Calculated properties

Calculations on NiCo3Ge3Si in R3 with PET-OMat-S (machine-learned potential) yield a Hill shear modulus of 73.08 GPa, a Hill-averaged Young's modulus of 190.7 GPa, a c11 of 269.6 GPa, a c12 of 112.3 GPa, a c13 of 103.8 GPa and a c33 of 287.2 GPa.
Calculations on cubic zinc peroxide with PBEsol yield a Hill shear modulus of 67.82 GPa, a Hill-averaged Young's modulus of 178.1 GPa, a c11 of 249.4 GPa, a c12 of 113.8 GPa and a c44 of 67.84 GPa.
With PET-OMAD-S (machine-learned potential), we obtain for monoclinic PbHgCu2S3Se in Cm, #8 a Hill shear modulus of 18.56 GPa, a Hill-averaged Young's modulus of 50.69 GPa, a ν (Hill average) of 0.365, a longitudinal sound speed in the polycrystalline material of 3.644 km/s, a shear sound speed (polycrystalline) of 1.679 km/s and a Debye temperature ΘD from the average sound velocity of 199.8 K.
Calculations on monoclinic PbNiRb2O4 in P2/m, #10 with CHGNet 0.3.0 (machine-learned potential) yield a Hill shear modulus of 34.08 GPa, a Hill-averaged Young's modulus of 88.53 GPa, a ν (Hill average) of 0.299, a longitudinal sound speed in the polycrystalline material of 4.239 km/s, a shear sound speed (polycrystalline) of 2.271 km/s and a Debye temperature ΘD from the average sound velocity of 301.4 K.